## polar o-ZrO2 with 3.12% of the cations replaced by Sr and 1.56% of the O sites left vacant as compensation, (001) film at 0% biaxial strain, one quasi-random Zr31SrO63 cell, uniform polarization reversal through the tetragonal structure
r²SCAN+rVV10 results
remark: this method missed its lab check; real films switch at far lower fields
intrinsic coercive field from the path's steepest slope (forward): 8.4 MV/cm
intrinsic coercive field from the path's steepest slope (backward): 4.4 MV/cm

## Mo [Im-3m], isolated [100] nanowire with a diameter of 1.01 nm, made, 16 atoms per repeat
PBEsol on rescaled r²SCAN geometries results
remark: this method missed its lab check on elements' work functions
work function: 4.12 eV

## freestanding (101)-oriented ZrO2 thin film 12 cation layers thick, cut from the ferroelectric orthorhombic Pca2_1 phase, polar axis c, with 3 H2O taken up on each face and 1 × (H⁺ taken off on the positive face and H⁺ added on the negative face) per 37 Å² cell
LDA on r²SCAN+rVV10 geometries results
remark: not checked against measurements; rough, as the bare film leaves this phase
energy change from the bare film (per cell, taking up H2O, negative if favorable): -11.133 eV

## breakdown of CH3C(C)C already adsorbed on ruthenium (0001) into CH3CC* and adsorbed C
optB88-vdW//rev-vdW-DF2 results
remark: not checked against measurements
reaction energy (each species adsorbed separately): -0.23 eV

## Cs on free-standing divacancy graphene, at the transition state for passing through
r²SCAN+rVV10 results
distance from the sheet's mid-plane: 0.79 Å
Bader charge of Cs: 1.09 e
Hirshfeld moment of Cs: 0.17 μB
net spin moment: 1 μB
shortest Cs-C distance: 2.20 Å
deformation energy of the sheet: 4.67 eV

## V_O with 2 added H near the a-HfO2/a-In2O3 interface, 0.6 Å into the amorphous In2O3 from interface 1
HSE06 results
remark: one site in one model; a lower structure may be missing; the passivant doesn't stay bonded at the defect; includes a wider rearrangement of the stack; not checked against measurements
binding energy (positive if bound) relative to 2 separate atoms of interstitial H 4.9 Å into the amorphous In2O3 (Fermi level at the VBM of amorphous In2O3): 0.59 eV
binding energy (positive if bound) relative to 2 separate atoms of interstitial H 4.9 Å into the amorphous In2O3 (Fermi level at the CBM of amorphous In2O3): 0.59 eV

## RuAl [Pm-3m], Pd on Ru's site
RPBE on r²SCAN geometries results
remark: not checked against measurements
solution energy (against bulk Pd and bulk Ru): -0.90 eV

## sapphire (Al2O3), Al vacancy (V_Al), net spin 2 μB at charge +1 and 3 μB at charge 0, in a metastable form at charge 0
DD-r²SCAN results
remark: such values missed their lab check
vertical emission energy if radiative (electron capture at charge +1): 2.79 eV
vertical photoionization energy (electron release from charge 0): 9.58 eV
vertical emission energy if radiative (hole capture at charge 0): 0.57 eV
vertical photoionization energy (hole release from charge +1): 7.36 eV

## polar o-Hf0.5Zr0.5O2 with 6.25% of the cations replaced by La and 1.56% of the O sites left vacant as compensation, (111) film at -1% biaxial strain, one quasi-random Hf15Zr15La2O63 cell, uniform polarization reversal through the tetragonal structure
r2SCAN results
remark: not checked against measurements; the tetragonal structure is distorted
switching barrier: 64.8 meV per formula unit
energy of the reversed state relative to the start, with the dopants left in place: 47.9 meV per formula unit
spontaneous polarization (half the charge switched along c): 46.9 μC/cm²

## AlH2(CH3CH(CH3)O)* → AlH(CH3CH(CH3)O)* + H* on Al-terminated Al3Ti(110)
r²SCAN+rVV10//rev-vdW-DF2 results
remark: this method puts whole depositions too far uphill
reaction energy (each species adsorbed separately): 0.04 eV

## 4H-SiC(11-20) that is otherwise covered with H, reaction BH3(g) → BH2* + H* (dissociative adsorption; BH2 goes to the C atom and H to the Si atom) at two bonded surface atoms (bare Si and bare C), 1.07 nm² cell
r²SCAN+rVV10 results
remark: the adsorbed state is at another site
zero-point correction to the adsorption energy before reaction: 0.14 eV

## fluorite CaF2, O interstitial defect (O_i)
r²SCAN with HSE06 band edges results
remark: a lower state may be missing; the guest may have taken a host atom's site
zero phonon line (hole capture at charge -2): 5.06 eV
relaxation energy (hole capture at charge -2): 1.62 eV
mean phonon energy (hole capture at charge -2): 42 meV
lower bound on the Huang Rhys factor (hole capture at charge -2): 38.9
classical barrier to nonradiative capture (hole capture at charge -2): 1.82 eV
emission width at 300 K (hole capture at charge -2): 0.75 eV

## Al2Ti [Cmmm], 0.2 at.% excess Al, with the a axis shorter than b
r²SCAN + dilute-defect thermodynamics results
remark: this method missed its lab check on diffusion in compounds; uses lower magnetic states in which it wasn't relaxed
effective activation energy at 300 °C of diffusion by the Al antisite-vacancy pair, formation plus migration (along c): 3.59 eV
effective activation energy at 300 °C of diffusion by the Ti antisite-vacancy pair, formation plus migration (along c): 5.76 eV

## wurtzite AlN alloyed with Ga and Gd at 8.33% and 8.33% of the cation sites, respectively, stress-free, one quasi-random Al40Ga4Gd4N48 cell
r²SCAN+rVV10 results
remark: not checked against measurements
lattice constant a: 3.170 Å
lattice constant c: 5.066 Å

## an isolated pair of neutral Si and Ru atoms, lowest electronic state found, classical scattering by the repulsive part of the potential, by centre-of-mass energy
scalar-relativistic Hartree-Fock results
remark: not checked against measurements
momentum-transfer cross section (at 100 eV): 3.69 Å²
momentum-transfer cross section (at 300 eV): 2.25 Å²
momentum-transfer cross section (at 1000 eV): 1.12 Å²
momentum-transfer cross section (at 3000 eV): 0.539 Å²

## polar o-ZrO2 with 6.25% of the cations replaced by Gd and 1.56% of the O sites left vacant as compensation, clamped to the polar phase's (111) plane at +2% biaxial strain, in its own lowest orientation, one quasi-random Zr30Gd2O63 cell
r2SCAN results
remark: not checked against measurements
shortest edge of the pseudocubic cell: 5.140 Å
middle edge of the pseudocubic cell: 5.174 Å
longest edge of the pseudocubic cell: 5.334 Å

## gas-phase reaction HfCp2Cl2 + cyclo[NHSiH2NHSiH2] → Hf(NHSiH2NHSiH2Cl)Cp2Cl, second reactant: a molecular model of a silazane ring of two Si; surface modeled: silicon nitride
ωB97M-V//ωB97X-D3(BJ) results
remark: not checked against measurements; a structure keeps a stray imaginary mode
reaction enthalpy at 298 K: -64.2 kJ/mol
Gibbs energy of reaction at 100 °C and 1 bar: 2.1 kJ/mol
Gibbs energy of reaction at 200 °C and 1 bar: 21.0 kJ/mol
Gibbs energy of reaction at 300 °C and 1 bar: 39.9 kJ/mol
Gibbs energy of reaction at 400 °C and 1 bar: 58.7 kJ/mol

## intermediate of the gas-phase ligand exchange Rh(acac)3 + BH3 → RhH(acac)2 + BH2OC(CH3)(CHC(CH3)(O)), singlet, with both the old and the new bonds; acac: acetylacetonate
ωB97M-V//ωB97X-D3(BJ) results
remark: not checked against measurements
enthalpy at 298 K relative to the separated reactants: -73.3 kJ/mol

## perovskite SrTiO3 with 1 Mg for Ti and 2 Nb for Ti in 4 formula units, lowest arrangement found, stress-free, space group P1, pseudocubic axes a ≤ b ≤ c, single domain at 0 K and fixed strain
PBEsol results
remark: the same calculation in r2SCAN+rVV10 missed its lab check; functionals disagree on how polar it is; seems to include a switch that may be irreversible; the cell is polar, so this may be a frozen ferroelectric's response; omits the quantum motion that keeps real SrTiO3 non-polar
permittivity between fields of ±1 MV/cm (along a): 143
polarization induced by 1 MV/cm (along a, in the stiffer sense): 9.16 μC/cm²
energy density stored at 1 MV/cm (along a, in the stiffer sense): 3.27 J/cm³
polarization induced by 1 MV/cm (along a, in the softer sense): 16.06 μC/cm²
energy density stored at 1 MV/cm (along a, in the softer sense): 3.62 J/cm³

## amorphous In-Ga oxide (In:Ga = 3:1), random atom, defect-free
HSE06 ΔSCF on r²SCAN geometries results
remark: not checked against measurements; a learned potential made the glass
core-level O 1s binding-energy shift (relative to its element's mean in the defect-free film, mean over 32 sites): 0.12 eV
core-level O 1s binding-energy shift (relative to its element's mean in the defect-free film, lowest of 32 sites): -0.75 eV
core-level O 1s binding-energy shift (relative to its element's mean in the defect-free film, highest of 32 sites): 0.96 eV
scatter (1σ) of the core-level O 1s binding-energy shift (over 32 sites): 0.38 eV
core-level O 1s binding-energy shift (relative to its element's mean in the defect-free film, mean over the 8 sites where it's bonded to 2 In and 1 Ga): 0.27 eV
core-level O 1s binding-energy shift (relative to its element's mean in the defect-free film, mean over the 6 sites where it's bonded to 3 In): -0.29 eV

## CoSi2 [Fm-3m], Li dopant on a Si site (Li_Si)
RPBE on r²SCAN geometries results
remark: not checked against measurements
solution energy (against bulk Li and bulk Si): 1.30 eV

## amorphous MoO3 surface bearing 4.1 OH groups per square nanometer, a model of the native oxide on Mo metal, reaction O-H* + Hf(OiPr)4 → O-Hf(OiPr)3* + iPrOH (Hf(OiPr)4 = tetraisopropoxohafnium), 1.46 nm² cell
r²SCAN+rVV10 results
remark: not checked against measurements; one patch of a glass that a learned potential made
reaction energy (from the separated reactants to the adsorbed products): -1.94 eV
reaction energy (from the separated reactants to the separated products): -0.98 eV
desorption energy of the gaseous product: 0.96 eV

## interstitial B at the (103)[010] symmetric tilt grain boundary in C11b MoSi2, one solute atom per 0.99 nm²
r2SCAN results
remark: not checked against measurements
Rice-Wang change in the work of separation per solute atom (negative if embrittling) (solute left where the cleavage finds it): -1.67 eV
change in the work of separation per area (solute left where the cleavage finds it): -0.27 J/m²
free-surface segregation energy from an interstitial site in bulk MoSi2 (negative if bound) (solute left where the cleavage finds it): -2.57 eV

## gas-phase dissociative ionization e⁻ + n-C3F7OCH3 → CH3OCF2CFCF3⁺ (rearranged) + F + 2 e⁻, parent molecule: heptafluoropropyl methyl ether
ωB97M-V//ωB97X-D3(BJ) results
thermochemical threshold energy at 0 K: 12.54 eV

## C2H2 on clean Cu(111), coverage 1.14 per nm², intact
r²SCAN+rVV10 results
shortest bond from adsorbate C to surface Cu: 2.02 Å
largest change in C-C bond length on adsorption: 0.175 Å
largest change in C-H bond length on adsorption: 0.029 Å

## gaseous Mo(O)Me⁺, triplet, cation of: methyloxomolybdenum
ωB97X-D3(BJ) results
Hirshfeld charge on the Mo atom: 1.16 e
Hirshfeld charge on the O atom: -0.17 e
Hirshfeld charge on the methyl ligand: 0.02 e
Hirshfeld spin population on the Mo atom: 1.96
Hirshfeld spin population on the O atom: -0.06
Hirshfeld spin population on the methyl ligand: 0.10

## freestanding (111)-oriented HfO2 thin film 8 cation layers thick, cut from the ferroelectric orthorhombic Pca2_1 phase, polar axis c, with 4 H2O taken up on each face per 45 Å² cell
LDA on r²SCAN+rVV10 geometries results
remark: not checked against measurements; includes the effect of the field from its faces' net charge
excess energy per surface area (mean of both faces, relative to the crystal and free H2O at 0 K): -0.465 J/m²
energy relative to the bulk monoclinic (P21/c) phase and free H2O at 0 K: -32.8 meV per cation

## Ta at the Σ11 (113)[1-10] symmetric tilt grain boundary in fcc Ir, one solute atom per 0.86 nm²
RPBE results
remark: only its sign in r2SCAN was checked against measurements
Rice-Wang change in the work of separation per solute atom (negative if embrittling) (solute at its most stable site on either fracture surface): 0.04 eV

## gas-phase silylation Pt(CH3)3Cp + SiH4 → Pt(SiH3)(CH3)3 + CpH
transition-state theory with Eckart tunneling on PW6B95-D3(BJ)//ωB97X-D3(BJ) results
remark: not checked against measurements
log10 of the rate constant in cm³ molecule⁻¹ s⁻¹ (100 °C, high-pressure limit): -33.4
log10 of the rate constant in cm³ molecule⁻¹ s⁻¹ (200 °C, high-pressure limit): -29.4
log10 of the rate constant in cm³ molecule⁻¹ s⁻¹ (300 °C, high-pressure limit): -26.7
log10 of the rate constant in cm³ molecule⁻¹ s⁻¹ (400 °C, high-pressure limit): -24.8

## monoclinic Ga2O3, O–O defect pair (O_i–O_i), charge -2, atom: Ga with 5 O at 1.86 to 1.97 Å, 1.9 Å from the defect
r²SCAN ΔSCF results
remark: such values missed their lab check, which had only other elements
core-level Ga 2p binding-energy shift (relative to the same site in the perfect crystal): -0.98 eV
core-level Ga 2p binding-energy shift (relative to the mean over Ga's sites in the perfect crystal): -0.93 eV
initial-state part of the Ga 2p shift (relative to the same site in the perfect crystal): -0.95 eV
final-state (screening) part of the Ga 2p shift (relative to the same site in the perfect crystal): -0.03 eV

## the gas-phase reaction Sb(NiPr2)3 → Sb(NiPr2)2 + NiPr2
ωB97M(2)//PBE0-D3(BJ) results
remark: not checked against measurements
bond dissociation enthalpy at 298 K: 205.8 kJ/mol

## NTi [Fm-3m], triangular-microfaceted close-packed step (B step) between N-terminated (111) terraces, unreconstructed, one layer high, from the vicinal (331) surface with terraces 6.0 Å wide, second lowest-energy edge termination in PBEsol at midway chemical potentials, whose least coordinated atom is N with 2 neighbours, with 0.33 more N atoms per period than the crystal and its terraces would have, for the N atom with 2 neighbours within 2.53 Å
PBEsol results
outward displacement from the bulk site (normal to the vicinal surface): 0.01 Å
mean change in its bond lengths from the bulk: -14.4 %